Computed values

crystal	system	method	remark	result
amorphous Al₂O₃ surface with OH at an areal density of 7.2 nm⁻²	surface Al atom (bonded to 5 O, and to N of the adsorbate; 2.0 Å below the adsorbate-free surface's top heavy atom) beside intact adsorbed N2H4, adsorbate coverage of 0.90 per nm²	r²SCAN ΔSCF on r²SCAN+rVV10 geometries	one small patch, and a learned potential made the glass; the surface is metastable, as it has a lower form	Al 2p3/2 BE shift from the substrate signal 0.65 eV; Al 2p3/2 initial-state shift vs. the substrate line 0.52 eV; final-state (screening) contribution to the Al 2p3/2 binding energy shift from the substrate line 0.13 eV
bare NiAl(110)	surface Al atom (bonded to 6 Ni and 2 Al, and to Cl of the adsorbate; 0.2 Å above the adsorbate-free surface's top heavy atom) beside intact adsorbed AlMe2Cl, coverage 1.08 per nm²	RPBE ΔSCF on r²SCAN+rVV10 geometries	its lab check passed, but had no case like this	Al 2p3/2 BE shift from the substrate signal 0.44 eV
clean RuAl(110) surface	surface Al atom (bonded to 6 Ru and 2 Al, and to O of the adsorbate; level with the adsorbate-free surface's top heavy atom; one of 2 alike) beside reacted RuO4 (split into O2Ru (on Al and Ru) and 2 × O (on Al and Ru)), adsorbate coverage of 1.00 per nm²	RPBE ΔSCF on r²SCAN+rVV10 geometries	its lab check passed, but had no case like this; other products may be lower	Al 2p3/2 BE shift from the substrate signal 0.35 eV
α-cristobalite SiO2(101) with 4.9 single silanols per nm²	Al atom (bonded to 3 O, and to O of the surface) of intact adsorbed Al(OMe)3, coverage 0.61 per nm²	PBEsol ΔSCF on r²SCAN+rVV10 geometries	not checked against measurements	core-level Al 2p3/2 binding-energy shift (relative to Al bonded to 3 O in gaseous Al(OMe)3) -0.61 eV
amorphous HfO₂ surface with OH at an areal density of 6.7 nm⁻²	Al atom (bonded to 2 C and Cl, and to O of the surface) of intact adsorbed AlMe2Cl, adsorbate coverage of 0.84 per nm²	HSE06 ΔSCF on r²SCAN+rVV10 geometries	not checked against measurements; one small patch, and a learned potential made the glass	Al 2p3/2 CLS (reference: Al bonded to 2 C and Cl in AlMe2Cl gas) -3.00 eV
bare AlN(10-10)	surface Al atom (bonded to 3 N, and to S of the adsorbate; level with the adsorbate-free surface's top heavy atom; Al-N 1.80 to 1.92 Å, Al-adsorbate S 2.54 Å) beside reacted EtSH (split into C2H5S (on Al) and H (on N)), coverage 1.08 per nm²	PBEsol ΔSCF on r²SCAN+rVV10 geometries	its lab check passed, but had no case like this; other products may be lower	Al 2p3/2 BE shift from the substrate signal 0.42 eV
amorphous InGaZnO₄ surface with OH at an areal density of 6.9 nm⁻²	Al atom (in CH3Al; bonded to C, and to 3 O of the surface) of the adsorbed product of the step O-H* + O-AlMe2* → (O)2AlMe* + CH4 (earlier: AlMe3 monomer binds at O-H and loses Me as CH4), adsorbate coverage of 0.86 per nm²	PBEsol ΔSCF on r²SCAN+rVV10 geometries	not checked against measurements; one small patch, and a learned potential made the glass; the surface is metastable, as it has a lower form; the product may have lower forms	aluminum 2p3/2 core-electron binding energy shift (ΔCEBE) from Al bonded to 3 C in an isolated Al(CH₃)₃ molecule -1.28 eV